crystal, symmetry, method, conduction-electron plasma energy [eV]
Sc₄PtGa₃, No. 229, "r2SCAN, from the optical spectrum", 3.23